Calculated properties

WC run on MnAu4Zn3 (I4/mmm) finished: D(E) averaged from about 0.2 eV below to about 0.2 eV above EF = 0.265 states/eV per atom, spin polarisation near the Fermi level = -0.93 %, largest single-site spin moment (m_max) = 3.820 μ_B
LAK run on delafossite CuAlO2 (R-3m), +1% uniaxial strain along [0001] finished: electron band mass = 0.69 m₀
GGA-PBEsol run on Ta2ZrSiC4 (P3m1) finished: atomic volume = 13 Å3/atom
GGA-PBEsol run on Sc4RhCu2In (R-3m), at 16 GPa finished: atomic volume = 16 Å3/atom
GGA-PBEsol run on LiGeBiSe3 (P3m1) finished: θD from elastic constants = 235.2 K
MACE-MPA-0 (machine-learned potential) run on MnPtIr2 (Pmmm) finished: atomic volume = 14 Å3/atom
HSE06 run on GaAsS4 (I-4), on the lattice of InAsS4 finished: calculated direct band gap = 3.375 eV, GH = 12.74 GPa, VRH Young's modulus = 29.30 GPa, elastic constant C11 = 28.98 GPa, elastic constant C12 = -3.39 GPa, elastic constant C13 = 12.55 GPa
rev-vdW-DF2 run on BSe (R-3m), at 1 GPa finished: hole effective mass (harmonic mean over directions) = 0.505 m₀
PET-OMat-S (machine-learned potential) run on Ti2W3Si2C7 (R3m) finished: elastic constant C44 = 27.40 GPa, Poisson's ratio (Hill) = 0.380, longitudinal acoustic velocity (polycrystalline average) = 5.885 km/s, aggregate shear-wave velocity VS = 2.589 km/s, θD from elastic constants = 376.7 K
HSE06 run on CoSbSe4 (C2/m) (remark: doubtful: it includes the strain energy of another functional's geometry) finished: formation energy = -0.2 eV/atom
HSE06 run on Al2Co4MnCr (R-3m) finished: D(E) averaged from about 0.2 eV below to about 0.2 eV above EF = 0.445 states/eV per atom, spin polarisation near the Fermi level = -20.43 %, largest single-site spin moment (m_max) = 3.528 μ_B
GFN1-xTB (tight binding) run on ordered W0.5Mo0.5S2 (Pmmn) (remark: doubtful: it relaxed to a cell whose proportions differ from the given one's by over 8%) finished: ΔE relative to the P-6m2 ordered structure (0% unlike pairs) = 4.111 meV per atom
r²SCAN run on CaGeS2 (Fd-3m) finished: electron band mass = 0.36 m₀
r2SCAN+rVV10 run on WP4 (C2/c) finished: D(E) averaged from about 0.2 eV below to about 0.2 eV above EF = 0.087 states/eV per atom
r²SCAN run on Ag2Pt9Cr (P4/mmm), spins alternating (001) planes finished: net magnetization = 0.0 μB per atom
HSE06 run on AuLiRb2H6 (I4/mmm), -0.5% uniaxial strain along [100] finished: atomic volume = 16 Å3/atom
HSE06 run on CO2 (Cmce) finished: calculated direct band gap = 9.047 eV
r²SCAN run on Nb2Se3 (P21/m), +2.4% biaxial strain in the (100) plane finished: D(E) averaged from about 0.2 eV below to about 0.2 eV above EF = 0.494 states/eV per atom, strain energy Es = 10.55 meV per atom, mean in-plane stress σ∥ (positive = tensile) = 3.220 GPa
WC run on Pd5Pt2 (C2/m), -2% biaxial strain in the (001) plane finished: D(E) averaged from about 0.2 eV below to about 0.2 eV above EF = 1.896 states/eV per atom
GGA-PBEsol run on CoTi3Hf3Sb2 (P-62m), on the lattice of Hf3Zr3CoSb2 finished: D(E) averaged from about 0.2 eV below to about 0.2 eV above EF = 0.865 states/eV per atom, GH = 54.34 GPa, VRH Young's modulus = 135.0 GPa, elastic constant C11 = 169.2 GPa, elastic constant C12 = 73.82 GPa, elastic constant C13 = 42.63 GPa
GGA-PBEsol run on wurtzstannite HgCu2GeS4, +2.25% biaxial strain in the (010) plane finished: calculated bandgap = 0.0 eV; vs observed: unstrained HgCu2GeS4 (high-temperature orthorhombic, Pmn21): band gap = 1.6 eV
r2SCAN+D3(BJ) run on Nb2PtSe6 (C2/m), at 2 GPa finished: maximum first-shell Nb–neighbour separation r_max = 2.724 angstrom, volumetric strain = -4.397 %
HSEsol run on NiRu2Hf3 (I4/mmm), I4/mmm order with 67% unlike pairs finished: D(E) averaged from about 0.4 eV below to about 0.4 eV above EF = 0.465 states/eV per atom
PET-MAD-S 1.6+D3(BJ) (machine-learned potential) run on C2H10N2O5 (P21212), at 8 GPa (remark: without LO-TO splitting) finished: ω_max(Γ) = 3311 cm⁻¹
LDA run on PtZrS4 (P2/m), +1% biaxial strain in the (100) plane finished: electron band mass = 0.43 m₀
PET-OMat-S (machine-learned potential) run on CdLi2STe (P3m1) finished: lowest q = 0 optical phonon frequency ν_opt (minus sign if imaginary) = 76.30 cm⁻¹
r²SCAN run on InPtSi (P4/nmm), +1.5% uniaxial strain along [110], other dimensions held finished: average nearest-neighbor distance = 2.593 angstrom, shortest Si–X distance (X in the first shell) = 2.465 angstrom, maximum first-shell Si–neighbour separation r_max = 2.465 angstrom
GGA-PBEsol run on Sr2OsRhO6 (R-3) finished: atomic volume = 12 Å3/atom
GGA-PBEsol run on Zr2HfC2 (P3m1) finished: formation energy = -0.8 eV/atom
HLE17 run on HfCdF6 (P4/mmm) finished: strong optical absorption onset E_onset at 10 μm⁻¹ = 7.122 eV, RI at 193 nm = 1.603, k (193 nm) = 0.059
HSE12s run on Pt4Ti3 (I4/mmm) finished: atomic volume = 16 Å3/atom
HSE06 run on VTa2O6 (P42/mnm) (remark: not the ground state) finished: largest single-site spin moment (m_max) = 2.541 μ_B